Calculated properties

| crystal | system | functional | remark | result |
|---|---|---|---|---|
| amorphous InGaZnO4 | O atom (bonded to 1 In, 1 Ga and 1 Zn; 3.55 Å from the defect) at interstitial H (charge +1; as a hydroxyl; nearest metals Ga at 2.5 Å, Ga at 2.5 Å, In at 2.8 Å, In at 2.8 Å and Ga at 3.2 Å) | LAK on r2SCAN geometries | such values missed their lab check; a learned potential made the glass; includes a lasting rearrangement of the glass | ¹⁷O quadrupole coupling C_Q (eQV_zz/h) 5.62 MHz |
| amorphous In-Zn-O with In:Zn = 5:1 | O atom (bonded to 3 In; 3.85 Å from the defect) at interstitial H (charge +1; as a hydroxyl; nearest metals Zn at 2.5 Å, In at 2.6 Å, In at 2.7 Å, In at 2.9 Å and In at 3.1 Å) | LAK on r2SCAN geometries | such values missed their lab check; a learned potential made the glass | ¹⁷O quadrupole coupling C_Q (eQV_zz/h) 2.00 MHz |
| amorphous In-Zn-O with In:Zn = 2:1 | O atom (bonded to 2 In and 2 Zn at 1.94 to 2.22 Å), pristine, quenched model 7 | r2SCAN with semicore states | such values missed their lab check; a learned potential made the glass | ¹⁷O quadrupole coupling C_Q (eQV_zz/h) 1.96 MHz |
| a-In–Ga–Zn–O with cation ratio In:Ga:Zn = 1:1:2 | O atom (bonded to 1 In and 2 Zn; 3.88 Å from the defect) at an O vacancy with one H 3.4 Å away (charge -1; as H on metal; the missing O was bonded to 1 Ga and 3 Zn; the metals nearest to the vacant site are Zn at 1.5 Å, Ga at 1.6 Å, Zn at 2.8 Å, Zn at 3.3 Å and Zn at 3.4 Å) | LAK on r2SCAN geometries | such values missed their lab check; a learned potential made the glass; metals trap two of the electrons, and in HSE06 such forms are almost never as stable as charge +1 | ¹⁷O quadrupole coupling C_Q (eQV_zz/h) 5.36 MHz |
| amorphous In-Ga-O with In:Ga = 1:5 | O atom (bonded to 1 In and 3 Ga; to 1 In and 2 Ga without the defect; 3.06 Å from the defect) at an O vacancy (charge +2; the missing O was bonded to 3 Ga; nearest metals Ga at 1.9 Å, Ga at 2.2 Å, Ga at 2.8 Å, Ga at 3.0 Å and Ga at 3.3 Å) | LAK on r2SCAN geometries | such values missed their lab check; a learned potential made the glass; includes a lasting rearrangement of the glass | ¹⁷O quadrupole coupling C_Q (eQV_zz/h) -2.15 MHz |
| a-In–Ga–Zn–O with cation ratio In:Ga:Zn = 1:1:4 | O atom (bonded to 2 In and 2 Zn; 3.05 Å from the defect) (the lower in coupling of 2 such) at an O vacancy holding one H (charge -1; as H on metal; the missing O was bonded to 1 In, 1 Ga and 2 Zn; nearest metals Ga at 1.9 Å, Zn at 2.1 Å, In at 2.4 Å, Zn at 2.6 Å and In at 3.3 Å) | LAK on r2SCAN geometries | such values missed their lab check; a learned potential made the glass; it may ionize in a larger cell; metals trap two of the electrons, and in HSE06 such forms are almost never as stable as charge +1 | ¹⁷O quadrupole coupling C_Q (eQV_zz/h) 1.76 MHz |
| amorphous In-Zn oxide (In:Zn = 1:5) | O atom (neighbours Zn at 1.91 Å (which has 4 O), Zn at 1.92 Å (4 O), Zn at 1.95 Å (4 O), Zn at 2.49 Å (5 O); 2.72 Å from the defect) at interstitial H (charge -1; as H on metal; nearest metals Zn at 1.6 Å, Zn at 1.9 Å, Zn at 2.1 Å, Zn at 3.0 Å and Zn at 3.1 Å) | HSE06 on r2SCAN geometries | such values missed their lab check; a learned potential made the glass; usually not the lowest form at this charge | ¹⁷O quadrupole coupling C_Q (eQV_zz/h) -3.93 MHz; quadrupole asymmetry parameter η 0.67 |
| a-In–Ga–Zn–O with cation ratio In:Ga:Zn = 2:3:1 | O atom (bonded to 3 In and 1 Zn; 2.74 Å from the defect) at an O vacancy (charge +2; the missing O was bonded to 3 In and 1 Ga; nearest metals In at 2.4 Å, In at 2.4 Å, In at 2.5 Å, Ga at 2.6 Å and Ga at 2.6 Å) | LAK on r2SCAN geometries | such values missed their lab check; a learned potential made the glass; includes a lasting rearrangement of the glass; the sign means little, as η is near 1 | ¹⁷O quadrupole coupling C_Q (eQV_zz/h) -2.33 MHz |